First-principles data

## Sc₂Pt₂BiSb (P4̄m2, #115)
DFT-HSE06 results
formation enthalpy: -1.3 eV per atom

## V₂IrC (R3̄m, #166)
DFT-r2SCAN results
formation enthalpy: -0.6 eV per atom